Calculations on the (010) facet of TaVH (tantalum vanadium hydride) (#8) (4.8 Å thick film) with WC (remark: doubtful: it includes the strain energy of another functional's geometry) yield a surface energy of 3.0 J/m².

Calculations on the (111) facet of molybdenum (Mo) (6.3 Å thick film) with r2SCAN (remark: doubtful: it includes the strain energy of another functional's geometry) yield a surface energy of 3.3 J/m². In the lab, Mo (Im-3m) shows a mean surface energy of 1.96 J/m² (solid-vapor, at the melting point).

With EAM (force field), we obtain for the (001) facet of aluminum (Al) (22.2 Å thick film) a surface energy of 0.9 J/m². In the lab, Al (Fm-3m) shows a mean surface energy of 1.1 J/m² (300 K, approximate).

Calculations on a rock-salt indium nitride(110) slab (#225) (11.5 Å thick film) with optB86b-vdW (remark: doubtful: it includes the strain energy of another functional's geometry) yield a surface energy of 1.8 J/m².

With optB88-vdW, we obtain for the (100) facet of Co-Ni-Al compound CoNiAl$_{2}$ (#4) (4.6 Å thick film) (remark: doubtful: it includes the strain energy of another functional's geometry) a surface energy of 2.1 J/m².

Calculations on an ordered Zr$_{0.5}$Ti$_{0.5}$O$_{2}$(010) slab (#7) (14.9 Å thick film) with SevenNet-0 (machine-learned potential) yield a surface energy of 0.9 J/m².

Calculations on the (100) facet of WIrO$_{4}$ (tungsten iridium oxide) (#113) (6.9 Å thick film) with CHGNet 0.3.0 (machine-learned potential) yield a surface energy of 0.9 J/m².

With PBEsol, we obtain for a C6 Mo1 Si2 Ti3(100) slab (#5) (14.5 Å thick film) a surface energy of 1.6 J/m².

With PET-OMAD-S (machine-learned potential), we obtain for a C1 Ge1 Si2(11$\bar{2}$0) slab (#156) (6.9 Å thick film) a surface energy of 0.6 J/m².

Calculations on the (100) facet of barium monosilicide (BaSi) (#63) (4.9 Å thick film) with BLYP (remark: doubtful: it includes the strain energy of another functional's geometry) yield a surface energy of 0.7 J/m².

Calculations on the (001) facet of magnesium oxide (MgO) (12.6 Å thick film) with r2SCAN+rVV10 yield a surface energy of 1.3 J/m². In the lab, the (001) surface of MgO (Fm-3m) shows a surface energy of 1.2 J/m² (rock-salt, (001) face).

Calculations on a C2 Si1 W1(11$\bar{2}$0) slab (#160) (4.7 Å thick film) with PET-OMAD-S (machine-learned potential) yield a surface energy of 2.2 J/m².

Calculations on the (010) facet of silica (SiO$_{2}$) (#33) (10.6 Å thick film) with SevenNet-l3i5+D3(BJ) (machine-learned potential) yield a surface energy of 2.0 J/m². Measurements on SiO2 (amorphous) find a mean surface energy of 0.26 J/m² (siloxane (Si-O-Si) surface).

Calculations on the (010) surface of TiVSi4 (Amm2) (5.2 Å film) with PET-OMat-S (machine-learned potential) yield a surface energy of 1.9 J/m².

With PBEsol+D3(BJ), we obtain for an α-NaHg(001) slab (5.3 Å thick film) (remark: doubtful: it includes the strain energy of another functional's geometry) a surface energy of 0.6 J/m².

With PBE, we obtain for the (110) facet of niobium (Nb) (18.7 Å thick film) a surface energy of 2.1 J/m². In experiments on Nb (Im-3m), the mean surface energy is 2.1 J/m² (high temperature, near melting point).

Calculations on the (100) surface of Cd3SSeTe (Imm2) (4.4 Å film) with SevenNet-l3i5 (machine-learned potential) yield a surface energy of 0.2 J/m².

Calculations on the (11-20) surface of Si3CGe2 (P3m1) (3.6 Å film) with PET-MAD-S 1.6 (machine-learned potential) yield a surface energy of 0.6 J/m².

With PBE, we obtain for the (10-10) surface of delafossite CuRhO2 (R-3m) (4.5 Å film) a surface energy of 0.9 J/m².

Calculations on the (111) surface of W (Im-3m) (10.1 Å film) with RPBE (remark: doubtful: it includes the strain energy of another functional's geometry) yield a surface energy of 3.5 J/m². Experimentally, W (Im-3m) has a mean surface energy of 2.8 J/m² (solid-vapor surface).

With PBE, we obtain for the (100) surface of AuSn2Sb2 (Aea2) (9.9 Å film) (remark: doubtful: it includes the strain energy of another functional's geometry) a surface energy of 0.3 J/m².

Calculations on the (001) surface of γ-TiCu (P4/nmm) (17.8 Å film) with EAM (force field) yield a surface energy of 1.8 J/m².

Calculations on the (11$\bar{2}$0) facet of Ir-Pd compound IrPd (#166) (5.4 Å thick film) with r2SCAN (remark: doubtful: it includes the strain energy of another functional's geometry) yield a surface energy of 2.4 J/m².

Calculations on the (0001) surface of hcp Cd (P63/mmc) (7.9 Å film) with PBEsol+D3(BJ) (remark: doubtful: it includes the strain energy of another functional's geometry) yield a surface energy of 0.7 J/m². In experiments on Cd (phase not stated), the mean surface energy is 0.67 J/m² (573 K).

With PET-OMat-S (machine-learned potential), we obtain for the (10-10) surface of Nb2CN (R-3m) (5.4 Å film) a surface energy of 2.5 J/m².

Calculations on a cubic ruthenium diselenide(001) slab (11.9 Å thick film) with r2SCAN (remark: doubtful: it includes the strain energy of another functional's geometry) yield a surface energy of 1.1 J/m².

With LDA, we obtain for the (010) facet of PZT 50/50 (Pb$_{2}$ZrTiO$_{6}$) (#38) (4.0 Å thick film) (remark: doubtful: it includes the strain energy of another functional's geometry) a surface energy of 1.3 J/m².

With r2SCAN+D3(BJ), we obtain for the (110) facet of Cs$_{2}$YAgF$_{6}$ (cesium yttrium silver fluoride) (#225) (6.6 Å thick film) (remark: doubtful: it includes the strain energy of another functional's geometry) a surface energy of 0.4 J/m².

With PBE, we obtain for the (10$\bar{1}$0) facet of potassium aluminum molybdate (KAlMo$_{2}$O$_{8}$) (#164) (9.7 Å thick film) a surface energy of 1.9 J/m².

With PBE, we obtain for the (001) facet of iron(II) fluoride (FeF$_{2}$) (#136) (7.1 Å thick film) (remark: not the ground state; doubtful: it includes the strain energy of another functional's geometry) a surface energy of 0.4 J/m².

Calculations on a C2 Si1 Ta1(10$\bar{1}$0) slab (#186) (11.1 Å thick film) with PET-OMat-S (machine-learned potential) yield a surface energy of 1.5 J/m².

With PET-MAD-S 1.6 (machine-learned potential), we obtain for the (0001) surface of β-Sn3N4 (P63/m) (8.7 Å film) a surface energy of 1.7 J/m².